Calculated properties

We ran r2SCAN+rVV10 on InMe3 adsorbed on GaAs(100)-(2×2), ending in As dimers with one H each (0.78 intact molecules per nm²) (remark: at best metastable, as a reacted form is lower in r2SCAN+rVV10) and found that its surface deformation energy is 0.05 eV, its adsorbate distortion energy is 0.09 eV, its interaction term of the adsorption energy, with adsorbate and surface in their deformed geometries is -1.01 eV and its E_ads,nl (nonlocal dispersion part of the adsorption energy) is -0.37 eV. When N2 at the mono-Cl-terminated Si(111) surface, one Cl per topmost Si (0.87 intact molecules per nm²) is calculated with r2SCAN+rVV10, the surface deformation energy is 0.00 eV, the adsorbate distortion energy is 0.00 eV, the interaction term of the adsorption energy, with adsorbate and surface in their deformed geometries is -0.08 eV, the E_ads,nl (nonlocal dispersion part of the adsorption energy) is -0.06 eV, the zero-point vibrational energy difference upon adsorption is 0.01 eV and the highest-frequency harmonic mode of the adsorbate is 2426 cm-1. When CH3F adsorbed at the bare (-111) face of monoclinic HfO2 (0.76 intact molecules per nm²) is calculated with r2SCAN+rVV10, the surface deformation energy is 0.08 eV, the adsorbate distortion energy is 0.04 eV, the interaction term of the adsorption energy, with adsorbate and surface in their deformed geometries is -0.92 eV, the E_ads,nl (nonlocal dispersion part of the adsorption energy) is -0.17 eV, the zero-point vibrational energy difference upon adsorption is 0.05 eV and the highest-frequency harmonic mode of the adsorbate is 3168 cm-1. We ran r2SCAN+rVV10 on GeH4(ads) on bare β-phase Si3N4(0001) (0.67 intact molecules per nm²) (remark: the surface is metastable, as it has a lower form; at best metastable, as a reacted form is lower in r2SCAN+rVV10) and found that its surface deformation energy is 0.19 eV, its adsorbate distortion energy is 0.25 eV, its interaction term of the adsorption energy, with adsorbate and surface in their deformed geometries is -1.43 eV, its E_ads,nl (nonlocal dispersion part of the adsorption energy) is -0.21 eV, its zero-point vibrational energy difference upon adsorption is 0.06 eV and its highest-frequency harmonic mode of the adsorbate is 2257 cm-1.